Computed values

compound	space group	system	functional	remark	result
α-gallium(III) oxide	R-3c	Al atom occupying a Ga lattice site	HSE06 hybrid DFT	-	Al–O nearest-neighbour bond length for charge +2 1.79 Å; off-center distance of the Al dopant, charge state +2 0.28 Å; Al–O nearest-neighbour bond length for charge 0 1.88 Å; off-center distance of the Al dopant, charge state 0 0.05 Å
β-Si3N4 (0001) surface without adsorbates	-	C atom (bonded to H and 2 C, and to N of the surface; C-C 1.46 to 1.57 Å, C-surface N 1.54 Å) of intact adsorbed aniline, surface coverage 0.67 nm⁻²	PBEsol ΔSCF on r2SCAN+rVV10 geometries	its lab check passed, but had no case like this; the surface is metastable, as it has a lower form	binding energy Eb of the carbon 1s level with respect to the vacuum level of the surface without adsorbates (calibrated to one measured line) 292.13 eV
O vacancy in the interfacial region of orthorhombic Hf0.5Zr0.5O2(100) on amorphous SiO2	-	0.3 Å into the orthorhombic Hf0.5Zr0.5O2 from interface 2, at a site bonded to 1 Hf + 1 Si + 1 Zr	r2SCAN meta-GGA	one site in one model; the defect moves or rebonds away from this site; the same calculation in HSE06 missed its lab check	E(+2/0) − Ev, orthorhombic Hf0.5Zr0.5O2 3.04 eV
N-for-O substitution in a monoclinic HfO2(010) stack with TiN(001) electrodes on both sides	-	d = 2.1 Å from the electrode's outermost plane, interface 1, 3 Hf + 1 Ti coordination, 9.4×10¹³ cm^-2	LAK	one site in one model; includes another atom's leaving its site; includes a wider rearrangement of the stack; not checked against measurements	formation energy with EF at the electrode Fermi level, relative to N2 and O2 molecules 1.53 eV
junction of two bcc W(110) electrodes separated by S at 12.3 atoms per nm²	-	stack order bottom → top, close-packed rows ∥	r2SCAN meta-GGA	this method missed its lab check; an idealized interface; a small or negative work is unsure	W_sep at the weakest cut 0.08 J/m^2
amorphous InGaZnO_x (In/Ga/Zn molar ratio 5/1/6)	-	Zn atom (neighbours O at 1.88, 1.89 and 1.89 Å; nearest metal In at 3.08 Å; 2.48 Å from the defect) at an O vacancy (charge +1; the missing O was bonded to 1 In and 3 Zn; nearest metals In at 2.0 Å, Zn at 2.4 Å, Zn at 2.5 Å, Zn at 2.7 Å and Zn at 3.7 Å)	LAK on r2SCAN geometries	not checked against measurements; a learned potential made the glass; the isotropic part lacks core polarization; this form is never the stable one in HSE06	contact hyperfine coupling to the Zn-67 nucleus -13.9 MHz; ⁶⁷Zn hyperfine tensor eigenvalue closest to zero -10.4 MHz; intermediate-magnitude principal component of the zinc-67 hyperfine interaction -14.6 MHz; ⁶⁷Zn hyperfine tensor eigenvalue of greatest magnitude -16.6 MHz
gaseous IrCl(PF3)2	-	name: chlorobis(trifluorophosphine)iridium	ωB97M-V//ωB97X-D3(BJ)	-	energy change on structural relaxation of the cation after vertical ionization -0.46 eV; anion relaxation energy (E_relaxed − E_neutral geometry) -0.66 eV
gas-phase reaction CrO2 → CrO + O	-	-	ωB97M(2)//PBE0-D3(BJ)	not checked against measurements	ΔH_diss(298 K) of the bond 562.5 kJ/mol